{"compound": "gas-phase dissociation Ag(Me-amd) → Ag + Me-amd", "system": "Me-amd: N,N'-dimethylacetamidinato", "method": "r2SCAN-D4//ωB97X-D3(BJ)", "remark": "not checked against measurements", "energy required to break the bond at T = 0 K [eV]": 1.78}
{"compound": "gas-phase dissociation Ir(cod) → Ir + cod", "system": "cod: 1,5-cyclooctadiene", "method": "r2SCAN-D4//ωB97X-D3(BJ)", "remark": "not checked against measurements; includes a large, rough spin-orbit shift", "energy required to break the bond at T = 0 K [eV]": 3.54}
{"compound": "the gas-phase dissociation Te(vinyl)2 → Te(vinyl) + C2H3", "method": "r2SCAN-D4//ωB97X-D3(BJ)", "remark": "not checked against measurements", "energy required to break the bond at T = 0 K [eV]": 2.42}
{"compound": "the gas-phase dissociation VO(OiPr) → V(OiPr) + O", "method": "B2GP-PLYP-D3(BJ)//ωB97X-D3(BJ)", "remark": "not checked against measurements", "energy required to break the bond at T = 0 K [eV]": 6.69}